DFT results

HfSiO4 [I41/amd], Ti on Hf's site next to a vacancy of Hf, charge -1, spin 1/2, about C1 symmetry, nucleus: Hf with 8 O at 1.97 to 2.36 Å, 2.36 Å from the atom with the most spin by r2SCAN on HSE06 geometries (remark: this charge is never the stable one; the isotropic part lacks core polarization) -> ¹⁷⁷Hf isotropic hyperfine parameter a_iso -12.8 MHz, axial part (A∥ − A_iso)/2 of the ¹⁷⁷Hf hyperfine tensor -0.47 MHz
bilayer WSSe in AbA/AbA stacking with the Se planes facing (bottom layer S-W-Se, top layer Se-W-S, read upward), compressed along the stacking direction at 4 GPa, stacking written bottom first, anions in caps by HSE06-D3(BJ) on r2SCAN+rVV10 geometries (remark: not checked against measurements; sensitive to the layer spacing, which this method didn't relax) -> ΔE (ΔH under pressure) vs. AbA BcB stacking 258.85 meV per unit cell
zinc blende ZnSe [F-43m, #216], indium-chlorine pair (In_Zn–Cl_Se), ground-state configuration in each charge state by HSE06 (remark: not checked against measurements) -> lowest eigenvalue of the elastic dipole tensor in charge state 0 (positive for lattice expansion) -0.5 eV, P_2 (q = 0), elastic dipole tensor eigenvalue with P_1 ≤ P_2 ≤ P_3 (positive for expansion) 6.6 eV, highest principal component of the elastic dipole tensor, P_max (charge state 0, positive for expansion of the host) 8.4 eV
V_S+F near the h-BN/1L-MoS2 interface, at a depth of 1.5 Å in single-layer MoS2 from interface 1 by HISS (remark: one site in one model; the defect moves or rebonds away from this site; includes a wider rearrangement of the stack; not checked against measurements) -> E_bind of F (isolated-atom reference, positive = stable against loss of the atom), same charge +1 with and without the atom 5.43 eV, E_bind of F (isolated-atom reference, positive = stable against loss of the atom), same charge 0 with and without the atom 4.43 eV, E_b relative to an isolated F atom (positive if bound), E_F at the valence-band maximum of monolayer MoS2 5.43 eV, binding energy relative to a free F atom, positive if bound, Fermi level at the gap center of 1L MoS2 4.47 eV
Hf0.5Zr0.5O2 (orthorhombic, (100) orientation) on SiO2 (amorphous), Hf atom (bonded to 7 O at 2.07 to 2.25 Å; 5.8 Å from the defect's centre; 3.7 Å into the orthorhombic Hf0.5Zr0.5O2 from the interface) at interstitial H (charge +1; 3.9 Å into the orthorhombic Hf0.5Zr0.5O2 from the interface) in a stack by PBEsol ΔSCF on HSE06 geometries (remark: atoms' shifts narrowly missed their lab check; one small model of the interface; the alloy is an ordered stand-in; the frozen core made Hf's shifts 21% too large in test molecules) -> defect-induced shift in the Hf 4f binding energy of the same atom 0.10 eV, initial-state term of ΔE_B(Hf 4f) relative to the same atom in the defect-free model 0.11 eV, screening part of the defect-induced Hf 4f core-level shift (same atom, with vs. without the defect) -0.01 eV
decomposition of surface-bound RhCl(CO)2 to surface-bound Rh(CO)2 and Cl on Rh(211) with 7.5 coadsorbed NH per nm², A = 1.07 nm² by RPBE//rev-vdW-DF2 (remark: the layer rearranges into a higher form than its reference, and a lower one may exist; an adsorbed state may be short-lived) -> E_a from the adsorbed reactant 0.01 eV
the transition state of the gas-phase silylation Ti(N(CH3)2)2Cl2 + Si2H6 → Ti(N(CH3)2)2(SiH3)Cl + SiH3Cl, singlet path by ωB97X-D3(BJ) -> length of the developing silicon–chlorine bond 2.28 Å, Mayer bond order between the bond-forming Si and Cl atoms 0.67
Hf at the Σ11 (113)[1-10] symmetric tilt grain boundary in fcc Ir, substituting for Ir 1.3 Å from the boundary plane, one solute atom per 0.86 nm² by r2SCAN (remark: this method missed its lab check) -> E_seg vs. substitutional solute in bulk Ir (E_seg < 0: segregation favored) -0.08 eV
OH-bearing amorphous InGaZnO4 in reconstructed form, with HF added at 5.2 per nm², recoil ejection of ZnF from the surface, outward-normal kick to the whole ZnF group incl. shared ligands, 3 Zn-O, 1 Zn-F and 1 F-Zn bonds to the surface, Zn 3.80 Å below the highest atom, 1.16 nm² cell, 0 K by r2SCAN (remark: not checked against measurements; a learned potential made the glass) -> unrelaxed removal energy of neutral ZnF (all atoms fixed) 8.51 eV
amorphous In-Ga-Zn-O (In:Ga:Zn = 10:1:1), 11 O atoms (those within 4 Å of the defect) at an O vacancy (charge 0; the missing O was bonded to 2 In, 1 Ga and 1 Zn; nearest metals In at 1.4 Å, Ga at 1.7 Å, In at 2.5 Å, Zn at 2.6 Å and In at 3.5 Å) by r2SCAN (remark: not checked against measurements; a learned potential made the glass) -> initial-state contribution to the mean oxygen 1s binding-energy shift from the same atoms in the absence of the defect -0.02 eV
monoclinic zirconia, hafnium-fluorine pair (Hf_Zr–F_O), q = +1, 3-fold coordinated O site, host O–Zr bond lengths 2.05–2.16 Å by r2SCAN (remark: such values missed their lab check) -> initial-state O 1s core-level shift ΔE_B with respect to the perfect crystal for the atom at 2.1 Å from the defect centre 0.20 eV, initial-state O 1s core-level shift ΔE_B with respect to the perfect crystal for the atom at 2.2 Å from the defect centre 0.18 eV, initial-state O 1s core-level shift ΔE_B with respect to the perfect crystal for the atom at 2.3 Å from the defect centre 0.19 eV, initial-state O 1s core-level shift ΔE_B with respect to the perfect crystal for the atom at 2.4 Å from the defect centre 0.17 eV, initial-state chemical shift of the O 1s binding energy with respect to the defect-free host, averaged over 2 atoms located 3.0 Å from the center of the defect 0.28 eV, initial-state chemical shift of the O 1s binding energy with respect to the defect-free host, averaged over 2 atoms located 3.1 Å from the center of the defect 0.19 eV
reactant complex of the gas-phase reaction Ru(C2H5)Cp(CO)2 + Si(CH3)(OSiH3)3 → Ru(CH3)Cp(CO)2 + Si(OSiH3)3(CH2CH3), singlet; second reactant: a molecular model of a methyl; surface modeled: a low-k organosilicate by ωB97X-D3(BJ) -> entropy relative to the separated reactants at 298 K and 1 bar -179.5 J/(mol K), Hirshfeld charge of the first reactant fragment 0.03 e
TS for the abstraction SiH3N(CH3)2 + CF3 → SiH2N(CH3)2 + CHF3 in the gas phase, on the S = 1/2 spin surface by ωB97X-D3(BJ) -> imag. freq. (abs. value) 860 cm⁻¹, Hirshfeld charge of the first reactant fragment 0.08 e, N_α − N_β on the first reactant fragment 0.36
(Sc, W) co-doped monoclinic ZrO2 (P21/c) with 12.5% Sc and 6.25% W on the cation sites, fully relaxed Zr26Sc4W2O64 supercell, one special quasi-random structure by r2SCAN+rVV10 -> mean Born effective charge on Sc atoms 4.03 e, mean Born effective charge on Zr atoms 5.33 e, mean Born effective charge on W atoms 6.76 e, mean Born effective charge on O atoms -2.63 e
interstitial H in amorphous SnO2, 156-atom sample no. 4, Fermi level at the conduction band minimum, against ½H2 by HSE06 (relaxed in HSE06) (remark: a learned potential made the glass; not checked against measurements; includes a lasting rearrangement of the glass) -> energy of formation at the most favourable site as a hydroxyl group with two neighbouring trapped electrons (charge -1) -0.88 eV
amorphous In-Ga-Zn-O (In:Ga:Zn = 2:3:1), O atom (neighbours Ga at 1.84 Å (which has 4 O), In at 2.17 Å (5 O), In at 2.45 Å (5 O), In at 2.47 Å (6 O); 2.49 Å from the defect) at an O vacancy holding two H (charge 0; as two H on metals; the missing O was bonded to 1 In and 2 Ga; nearest metals Ga at 1.8 Å, In at 2.2 Å, Ga at 2.4 Å, Ga at 3.4 Å and Ga at 3.8 Å) by LAK ΔSCF on r2SCAN geometries (remark: not checked against measurements; a learned potential made the glass) -> oxygen 1s core-level binding energy minus its mean value in the film without defects -0.40 eV